DFT results

the gas-phase ligand-exchange reaction SnCl4 + SiH3N(CH3)2 → Sn(N(CH3)2)Cl3 + SiH3Cl was studied in PBE0-D3(BJ)//ωB97X-D3(BJ) (remark: not checked against measurements), where its ΔH of reaction at 298 K equals 21.1 kJ/mol.
Within r2SCAN+rVV10//rev-vdW-DF2, the reaction SiIN(CH3)2* → SiN(CH3)2* + I* on Si-terminated HfSi(210) (axes b < c < a) (remark: the same calculation in rev-vdW-DF2 missed its lab check; no saddle was found on the path) is found to have an energy of the highest point on the proposed path relative to the adsorbed reactant of 0.15 eV.
the reaction Ta(Cp)* → Ta* + (Cp)* on N-terminated ε-TaN(10-11) was studied in RPBE//rev-vdW-DF2 (remark: this method puts whole depositions too far uphill), where its reaction energy with each species adsorbed separately equals 1.94 eV.
Within TASK on r2SCAN+rVV10 geometries, a shorted capacitor of polar (Pca21) Hf0.5Zr0.5O2 (001) between Ti-ended TiN(111) electrodes (8 cation planes thick, ordered alloy, rock-salt TiN strained to fit the film, abrupt single-domain model, polarization counted from cubic fluorite, with 1/2 F added for each outermost cation at its top interface, polarized toward the top interface) (remark: the same calculation in HSE06 missed its lab check; sensitive to spin) is found to have a φBn at the interface where P points from the electrode into the film of 1.18 eV, a conduction-band offset from the electrode Fermi level (P toward the interface) of 0.95 eV, a hole Schottky barrier height with polarization pointing away from the interface of 4.17 eV and a Φp (P pointing toward the interface) of 4.40 eV.
Within r2SCAN on r2SCAN+rVV10 geometries, a C atom (bonded to 3 C and Ir) of gaseous (1,5-cyclooctadiene)(ethylcyclopentadienyl)iridium (Ir(EtCp)(cod)) (isolated molecule) is found to have a Bader charge on C in the ground state of -0.02 e and a Bader charge on core-ionised C, counting the hole's positive charge of -1.19 e.
A freestanding (110) thin film (t = 1.16 nm) of silver (Ag) in Fm-3m ([001] transport, 8 ML slab, 300 K) was studied in PBEsol on rescaled r2SCAN geometries (remark: not checked against measurements), where its ballistic conductance per unit width G/W equals 11.3 G₀/nm, its ballistic conductance per unit cross-sectional area equals 0.764 ×10¹⁵ S/m², its specific ballistic conductance (G/A) divided by its bulk value equals 0.878 and its relative conductivity σ/σ_bulk (constant-τ approximation, same τ for both) equals 0.736.
Within RPBE//r2SCAN+rVV10, the reaction C5H7O2* + H2O → Hacac + OH* at a full inhibitor layer of acetylacetone (enol) (bound by Hacac → C5H7O2* + ½ H2; 2.5 per nm²) on clean Ru(0001) surface (1.57 nm² supercell) (remark: r2SCAN+rVV10 missed its lab check on layers' densities and losses) is found to have a reaction energy to the adsorbed products, relative to the separated reactants of 0.27 eV, an energy of the separated products relative to the separated reactants of -0.79 eV and a by-product desorption energy of -1.07 eV.
O2 adsorbed on α-cristobalite SiO2(101) with 4.9 F per nm² (coverage 0.61 per nm², intact) was studied in r2SCAN+rVV10, where its closest nonbonded contact between adsorbate O and surface Si equals 3.35 angstrom and its largest O-O bond length change upon adsorption equals 0.001 angstrom.
the splitting of CH2NH2* into CH2* and NH2* on the tetragonal WSi2(112) surface with silicon as the outermost layer was studied in harmonic transition-state theory on r2SCAN+rVV10//rev-vdW-DF2 (remark: the same calculation in rev-vdW-DF2 missed its lab check on barriers; the surface itself rearranges), where its lg(k_rev/s⁻¹) at 300 °C, site-normalised, unit coverages equals -5.7.
Within DFT (r2SCAN), C on Si's site next to Mg on Si's site in 4H-SiC in P63mc (4H polytype, charge 0, C1 but nearly Cs symmetry, local vibrational mode: the 2nd highest of 4) (remark: the ground state's spin is unsure; may lie within the host's longitudinal optical band) is found to have a harmonic vibrational wavenumber of 973 1/cm.
CH2NH* decomposition to CH2* + NH* on an Si-terminated PtSi(011) slab with axes labelled so that b < a < c was studied in harmonic transition-state theory on RPBE//rev-vdW-DF2 (remark: the surface itself rearranges), where its lg(k_rev/s⁻¹) at 300 °C, site-normalised, unit coverages equals 7.3.
Within B2GP-PLYP-D3(BJ)//ωB97X-D3(BJ), the gas-phase dissociative electron attachment e⁻ + disilazane → SiH3NH⁻ + SiH3 (remark: not checked against measurements) is found to have a thermodynamic threshold energy at 0 K of 2.68 eV.
Within ωB97M-V//r2SCAN+rVV10, the reaction Ni* + Cl* + H2O(g) → Ni(OH)* + HCl(g) at a top Ni atom (originally bonded to 5 Cl) on (10-14) facet of NiCl2 (1.44 nm² surface cell) (remark: not checked against measurements) is found to have a reaction energy of the ligand's uptake of 0.26 eV.
Within hybrid DFT (HSE06), Nb on Si's site in Si2ON2 in Cmc21 (remark: less sure for a partly filled d or f shell; a charge may not be stable; the carriers may be the host's own; the host's gap may be too narrow; this method missed its lab check) is found to have a (2-/3-) thermodynamic transition level above the valence band edge of 6.41 eV and a (2-/3-) thermodynamic transition level below the conduction band edge of 0.19 eV.
Within harmonic transition-state theory on optB88-vdW//rev-vdW-DF2, Ti(CH3)(NH3)Cl3(ads) → Ti(NH3)Cl3(ads) + CH3(ads) on mixed-terminated (N/Ti) TiN(100) (remark: the same calculation in rev-vdW-DF2 missed its lab check on barriers) is found to have a 200 °C forward rate constant, log10(k/s⁻¹) of -0.6, a 300 °C forward rate constant, log10(k/s⁻¹) of 1.8, a 400 °C forward rate constant, log10(k/s⁻¹) of 3.5 and a lg(k_rev/s⁻¹) at 300 °C, site-normalised, unit coverages of 6.4.
Within r2SCAN+rVV10, a surface Al atom (bonded to 3 O, and to S of the adsorbate; 0.3 Å above the adsorbate-free surface's top heavy atom) beside intact adsorbed EtSH on bare α-Al2O3(0001) (coverage 0.73 per nm²) is found to have a shortest Al–O bond of 1.71 angstrom, a largest bonded Al–O distance of 1.72 angstrom and a d(Al–S_ads) of 2.41 angstrom.